Calculated properties

| Formula | Symmetry | Case | Method | Remark | Result |
|---|---|---|---|---|---|
| first transition state in the aqueous oxidation of the Ge-Ge bond of Ge(OGeH3)2(GeH3)-GeH3 (a cluster model of germanium under its native oxide) by peracetic acid | - | 3 further explicit waters, etchant at 1 mol/L, multistep oxidation; at this point: Ge-O forms and 4 H transfers | B3LYP-D4/C-PCM | - | Ge-Ge distance (bond to the leaving group) 2.449 Å; magnitude of the imaginary frequency 552 cm-1; Ge-O distance (forming bond) 2.270 Å; angle between the forming bond and the bond to the leaving group 88 degrees |
| arsenic vacancy (V_As) close to the interface of indium-terminated InAs(001) with HfO2 | - | depth 8.1 Å into InAs from interface 1 (top cation-terminated InAs(001)/HfO2 interface), bonded to 4 In | HSE | one site in one model; one charge is only metastable; includes a wider rearrangement of the stack; not converged with the cell's size; this method missed its lab check; includes rebonding | vertical level above valence band of InAs (charge -2 to -3) 1.41 eV; relaxation energy after the vertical transition (charge -2 to -3) 0.41 eV; vertical level above valence band of InAs (charge -3 to -2) 0.65 eV; relaxation energy after the vertical transition (charge -3 to -2) 0.35 eV; mass-weighted displacement ΔQ between the charge states (-2/-3) 18.9 amu^½ Å |
| a-In-Zn-O (cation ratio In:Zn = 5:1) | - | In atom (bonded to 6 O; 3.72 Å from the defect) at interstitial H (charge -1; as H on metal; nearest metals In at 1.7 Å, In at 1.8 Å, In at 2.7 Å, Zn at 3.4 Å and Zn at 3.6 Å) | HSE06 on r²SCAN geometries | such values missed their lab check, which had only other elements; a learned potential made the glass; usually not the lowest form at this charge | quadrupole coupling C_Q of ¹¹⁵In -182 MHz |
| Si32P4O74 supercell representing PSG with Si/P = 8 | - | reaction P-O + CH3OH → P-OCH3 + H-O of one molecule with one P-O bond, one bond chosen as representative, 1.58 Å long, coordination 4 O at the attacked P and 2 P at the leaving O, angle at that O 132° | r²SCAN on r²SCAN+rVV10 geometries | not checked against measurements; the glass is a bond-switching model | energy of the molecule beside the bond before it reacts (relative to the free gas and the empty glass) 0.05 eV |
| TiSi2 | Cmcm | vacancy-assisted bismuth migration, Si-site substitution plus Si vacancy, a < c < b cell convention | optB86b-vdW on r²SCAN geometries | not checked against measurements | solute-vacancy binding energy (positive if they attract) 1.00 eV |
| ZrN | Fm-3m | uniaxial tension along [100] superimposed on a constant hydrostatic pressure of 4 GPa, other stress components relaxed, stress and strain relative to the hydrostatic state | r²SCAN | past the first instability in r2SCAN | shortest Zr-N distance (among the unstrained crystal's neighbours, at the highest stress) 2.24 Å; longest Zr-N distance (among the unstrained crystal's neighbours, at the highest stress) 2.57 Å |
| aqueous cleavage of the B-O bond of [BF3-OSiH3]⁻ (a cluster model of borosilicate glass) by water (helped by H3PO4) | - | 3 additional explicit waters, 1 M etchant, alternative (not the lowest) path, dissociative mechanism | ωB97M-V/C-PCM//B3LYP-D4 | this method missed its lab check; rough, as a constrained structure stands in for a saddle | Gibbs energy barrier at 25 °C (largest rise from the reactants or any minimum reached first) 147.1 kJ/mol |
| hydrogen interstitial close to the amorphous HfO2/amorphous Al2O3 interface | - | amorphous Al2O3 layer, 1.0 Å away from interface 1, bonded to 1 oxygen when the charge is +1, and to 1 aluminum and 1 hafnium when it is -1 | r²SCAN | one site in one model; a metastable level in HSE06; the H stays a proton, with its electrons on the stack's own atoms; the same calculation in HSE06 missed its lab check | transition level above valence band of amorphous HfO2 (+1/0) 4.19 eV; transition level above valence band of amorphous HfO2 (0/-1) 1.58 eV |
| Al2O3 on (001)-oriented Si | - | added P atom (bonded to 1 O at 1.65 Å and 2 Si at 2.30 to 2.31 Å; 0.5 Å into the Si from the interface) at a Si dangling bond (backed by two Si and one O) with P in place of the Si (charge 0; 0.5 Å into the Si from the interface) in a stack | PBEsol ΔSCF on HSE06 geometries | atoms' shifts narrowly missed their lab check; one small model of the interface | core-level P 2p3/2 binding energy (from the valence band maximum of Si, calibrated to one measured line) 129.91 eV |
| silicon (100)-(2×1) with a single fluorine on each dimer atom | - | etch step (*Si)SiF3 + Br(g) → *Si• + SiBrF3(g) (Br• breaking the last Si-Si back bond; once the site has reacted with 2 F2), periodic surface cell, 1.18 nm² in area | transition-state theory on RPBE//r²SCAN+rVV10 | r2SCAN+rVV10 missed its lab check on barriers; a barrierless path may exist; semilocal DFT tends to lower or remove radicals' barriers; without the halogen atom's spin-orbit coupling | log10 of the rate of crossing the barrier in s⁻¹ (from the gas at 1 Torr, per free site, 25 °C) -3.0; log10 of the rate of crossing the barrier in s⁻¹ (from the gas at 1 Torr, per free site, 250 °C) 0.0; log10 of the rate of crossing the barrier in s⁻¹ (from the gas at 1 Torr, per free site, 600 °C) 1.6 |
| gaseous GeEt2Cl2 | - | name: dichlorodiethylgermane | G0W0@ωB97X-D3(BJ)//ωB97X-D3(BJ) | - | binding energy of occupied level 1 (counted from the highest, with levels of like energy grouped) 10.5 eV; binding energy of occupied level 2 (counted from the highest, with levels of like energy grouped) 11.3 eV; binding energy of occupied level 3 (counted from the highest, with levels of like energy grouped) 11.6 eV; binding energy of occupied level 4 (counted from the highest, with levels of like energy grouped) 12.2 eV; binding energy of occupied level 5 (counted from the highest, with levels of like energy grouped) 12.6 eV; binding energy of occupied level 6 (counted from the highest, with levels of like energy grouped) 12.9 eV |
| the gas-phase dissociative electron attachment e⁻ + Mg(NH2)(NHtBu) → Mg(NHtBu)⁻ + NH2 | - | - | B2GP-PLYP-D3(BJ)//ωB97X-D3(BJ) | not checked against measurements | thermochemical threshold energy at 0 K 2.56 eV |
| a-In-Zn-O (cation ratio In:Zn = 2:1) | - | In atom (bonded to 6 O; 2.48 Å from the defect) at interstitial H (charge +1; as a hydroxyl; nearest metals Zn at 2.4 Å, In at 2.5 Å, In at 2.6 Å, In at 2.7 Å and Zn at 2.8 Å) | LAK on r²SCAN geometries | such values missed their lab check, which had only other elements; a learned potential made the glass | quadrupole coupling C_Q of ¹¹⁵In -263 MHz |
| reaction Cu(hfac)(cod)* → Cu(CF3C(O)CC(CF3)O)(cod)* + H* on Al-terminated θ-CuAl2(001) precovered with 1.6 hfac per nm² | - | 1.83 nm² cell, cod: 1,5-cyclooctadiene, hfac: hexafluoroacetylacetonate | harmonic transition-state theory on rev-vdW-DF2 | this method missed its lab check on clean surfaces' barriers; the surface itself rearranges; the layer rearranges into a higher form than its reference, and a lower one may exist; an adsorbed state may be short-lived; it may split as it lands; may be too fast, as any rise to the separated fragments isn't counted | log10 of the forward rate constant in s⁻¹ (200 °C) -7.8; log10 of the forward rate constant in s⁻¹ (300 °C) -4.1; log10 of the forward rate constant in s⁻¹ (400 °C) -1.5 |
| InP (F-43m) with a substitutional mercury concentration of 1.2×10²¹ cm⁻³ (6.25% of the indium sublattice) | - | periodically arranged neutral impurities, cell dimensions from r2SCAN+rVV10 for the undoped crystal, no spin-orbit interaction | HSE06 on r²SCAN geometries | not checked against measurements | number of free holes per dopant 1; theoretical band gap of the undoped host 1.389 eV |
| In-Ga-Zn oxide (amorphous, 3:2:1 metal atomic ratio) | - | Ga atom (bonded to 4 O; 2.86 Å from the defect) at interstitial H (charge -1; as H on metal; nearest metals Ga at 1.7 Å, Ga at 1.9 Å, Ga at 2.8 Å, Ga at 2.9 Å and In at 3.3 Å) | HSE06 on r²SCAN geometries | such values missed their lab check; a learned potential made the glass; usually not the lowest form at this charge; the sign means little, as η is near 1 | quadrupole coupling C_Q of ⁷¹Ga -7.7 MHz |